{"compound": "Sc3CuAg2Se6", "space_group": "P-31m", "method": "MACE-MPA-0 (machine-learned potential)", "remark": "doubtful: the cell and its end members may not have kept one structure", "mixing enthalpy with respect to P-3m1 ScCuSe2 and P-3m1 ScAgSe2 [meV per atom]": 14.94}